DFT results

| formula | symmetry | case | functional | result |
|---|---|---|---|---|
| zircon-type HoPO4 | - | (101) surface plane, outermost layer Ho, subsurface 2 O | DFT (r2SCAN) | surface relaxation Δz of the outer Ho atoms (relative to the slab center, outward positive) -0.28 Å |
| LaSi5 | C2/m | (010) surface plane, outermost layer LaSi5, subsurface LaSi5 | DFT (r2SCAN) | surface relaxation Δz of the outer La atoms (relative to the slab center, outward positive) -0.16 Å |
| Li3HoSb2 | P-3m1 | (10-10) surface plane, outermost layer Li (out of LiSb), subsurface Sb (out of LiSb) and LiHo | DFT (r2SCAN) | surface relaxation Δz of the outer Li atoms (relative to the slab center, outward positive) 0.10 Å |
| CoNi2 | Immm | (011) surface, ending in half a plane of Co over Ni | DFT (r2SCAN) | surface relaxation Δz of the outer Co atoms (relative to the slab center, outward positive) -0.16 Å |
| Sc3CoC4 | Immm | (100) surface plane, outermost layer Sc3CoC4, subsurface Sc3CoC4 | DFT (r2SCAN) | surface relaxation Δz of the outer C atoms (relative to the slab center, outward positive) -0.19 Å; surface relaxation Δz of the outer Sc atoms (relative to the slab center, outward positive) -0.01 Å; surface relaxation Δz of the outer Co atoms (relative to the slab center, outward positive) -0.26 Å |
| YZnSn | P63/mmc | (10-14) surface plane, outermost layer Zn, subsurface Sn | DFT (r2SCAN) | surface relaxation Δz of the outer Zn atoms (relative to the slab center, outward positive) -0.51 Å |
| SrAg2MnV2O8 | C2/c | (001) surface, ending in half a plane of SrO2 over V | r2SCAN+U | surface relaxation Δz of the outer Sr atoms (relative to the slab center, outward positive) -0.32 Å |
| Mg4VO5 | I4/m | (001) surface plane, outermost layer Mg4VO5, subsurface Mg4VO5 | r2SCAN+U | surface relaxation Δz of the outer Mg atoms (relative to the slab center, outward positive) -0.04 Å; surface relaxation Δz of the outer V atoms (relative to the slab center, outward positive) 0.02 Å; surface relaxation Δz of the outer O atoms (relative to the slab center, outward positive) 0.01 Å |
| PtSbSe | P213 | (110) surface plane, outermost layer Se, subsurface Pt2SbSe | DFT (r2SCAN) | surface relaxation Δz of the outer Se atoms (relative to the slab center, outward positive) -0.26 Å |
| CsCl-type MgAu | - | (111) surface plane, outermost layer half a plane of Au, subsurface Mg | DFT (r2SCAN) | surface relaxation Δz of the outer Au atoms (relative to the slab center, outward positive) -0.41 Å |
| CuIrO4 | Cmmm | (110) surface plane, outermost layer half a plane of Cu, subsurface O | DFT (r2SCAN) | surface relaxation Δz of the outer Cu atoms (relative to the slab center, outward positive) -0.47 Å |
| La2AuSn2 | C2/m | (001) surface plane, outermost layer La, subsurface Sn | DFT (r2SCAN) | surface relaxation Δz of the outer La atoms (relative to the slab center, outward positive) -0.06 Å |
| BaIn2O4 | P21/c | (001) surface plane, outermost layer O, subsurface BaIn2O2 | DFT (r2SCAN) | surface relaxation Δz of the outer O atoms (relative to the slab center, outward positive) 0.10 Å |
| Ag2Cr2O7 | P-1 | (10-1) surface, ending in O (out of CrO) over O, O, Cr (out of CrO) and CrO | DFT (r2SCAN) | surface relaxation Δz of the outer O atoms (relative to the slab center, outward positive) 0.04 Å |
| CuTe2I | P21/c | (100) surface plane, outermost layer I, subsurface Cu | r2SCAN+rVV10 | surface relaxation Δz of the outer I atoms (relative to the slab center, outward positive) 0.09 Å |
| Tl6SCl4 | P4/mnc | (100) surface plane, outermost layer Tl (out of TlCl2), subsurface 2 Cl (out of TlCl2) and Tl | r2SCAN+rVV10 | surface relaxation Δz of the outer Tl atoms (relative to the slab center, outward positive) -0.21 Å |
| Mg2TiIr5B2 | P4/mbm | (110) surface, ending in half a plane of Ti over MgIr2 | DFT (r2SCAN) | surface relaxation Δz of the outer Ti atoms (relative to the slab center, outward positive) -0.14 Å |
| ordered Mg0.5Cd0.5O | R-3m | (01-12) surface plane, outermost layer O, subsurface MgCd | DFT (r2SCAN) | surface relaxation Δz of the outer O atoms (relative to the slab center, outward positive) -0.21 Å |
| L12-ordered Cu3Ag | - | (111) surface plane, outermost layer Cu3Ag, subsurface Cu3Ag | DFT (r2SCAN) | surface relaxation Δz of the outer Cu atoms (relative to the slab center, outward positive) -0.10 Å; surface relaxation Δz of the outer Ag atoms (relative to the slab center, outward positive) 0.09 Å |
| Ag2Te4O11 | P-1 | (001) surface plane, outermost layer Ag, subsurface half a plane of Te and O | DFT (r2SCAN) | surface relaxation Δz of the outer Ag atoms (relative to the slab center, outward positive) -0.42 Å |
| LaCuO2 | P63/mmc | (10-10) surface plane, outermost layer CuO2, subsurface 2 La | DFT (r2SCAN) | surface relaxation Δz of the outer Cu atoms (relative to the slab center, outward positive) -0.22 Å; surface relaxation Δz of the outer O atoms (relative to the slab center, outward positive) -0.22 Å |
| TiNbSbO6 | P-1 | (01-1) surface, ending in O (out of NbO) over O, O, Nb (out of NbO) and Sb | DFT (r2SCAN) | surface relaxation Δz of the outer O atoms (relative to the slab center, outward positive) 0.02 Å |
| ScRu3C | Pm-3m | (110) surface, ending in half a plane of Ru over ScRuC | DFT (r2SCAN) | surface relaxation Δz of the outer Ru atoms (relative to the slab center, outward positive) -0.20 Å |
| Dy3InN | Pm-3m | (111) surface plane, outermost layer half a plane of N, subsurface Dy3In | DFT (r2SCAN) | surface relaxation Δz of the outer N atoms (relative to the slab center, outward positive) -0.43 Å |
| Sr2ScO3F | P4/nmm | (101) surface plane, outermost layer O (out of ScO), subsurface Sc (out of ScO) and OF | DFT (r2SCAN) | surface relaxation Δz of the outer O atoms (relative to the slab center, outward positive) 0.06 Å |
| LiSrBS3 | Pnma | (010) surface plane, outermost layer half a plane of Li, subsurface S | DFT (r2SCAN) | surface relaxation Δz of the outer Li atoms (relative to the slab center, outward positive) -0.30 Å |
| wilhelmkleinite (ZnFe2(AsO4)2(OH)2) | - | (001) surface plane, outermost layer O, subsurface half a plane of Fe2O2 and AsO | r2SCAN+U | surface relaxation Δz of the outer O atoms (relative to the slab center, outward positive) -0.10 Å |
| BaNb4O11 | P6322 | (10-10) surface, ending in half a plane of Nb2O2 over 2 O and 2 O | DFT (r2SCAN) | surface relaxation Δz of the outer Nb atoms (relative to the slab center, outward positive) -0.36 Å; surface relaxation Δz of the outer O atoms (relative to the slab center, outward positive) 0.95 Å |
| CaMg2As2 | P-3m1 | (10-11) surface, ending in Mg over As | DFT (r2SCAN) | surface relaxation Δz of the outer Mg atoms (relative to the slab center, outward positive) -0.27 Å |
| Ag2NiCr2S6 | C2/m | (11-1) surface plane, outermost layer S, subsurface AgCr | DFT (r2SCAN) | surface relaxation Δz of the outer S atoms (relative to the slab center, outward positive) 0.05 Å |
| Ni3P | Cmcm | (112) surface, ending in NiP over 2 Ni | DFT (r2SCAN) | surface relaxation Δz of the outer P atoms (relative to the slab center, outward positive) -0.02 Å; surface relaxation Δz of the outer Ni atoms (relative to the slab center, outward positive) -0.11 Å |
| D019 WCo3 | P63/mmc | (10-11) surface, ending in 2 Co over WCo | DFT (r2SCAN) | surface relaxation Δz of the outer Co atoms (relative to the slab center, outward positive) -0.07 Å |